1. olivine-type lithium cobalt arsenate: r2SCAN+U theoretical electronic band gap 2.99 eV
2. Fe6Zn (R-3m), double counting: fixed, bands: pbesol, kelvin: 600: PBEsol+DMFT at 600 K with a fixed double counting, paramagnetic DMFT gap in the paramagnetic phase 0.0 eV, max. long-lived local moment mz (DMFT, PM phase) 2.10 μB, max. local √⟨m_z²⟩ (DMFT) 2.50 μB
3. CoWB (No. 62): r2SCAN crystal density 13.92 g/cc, energy relative to competing phases -16 meV/atom, cohesive energy per atom 6.67 eV/atom, total DOS at the Fermi energy 0.20 per eV per atom [experiment: density = 13.69 g/cm³]
4. Li4CdO3 (R-3m): HSE06 theoretical lowest direct bandgap 4.22 eV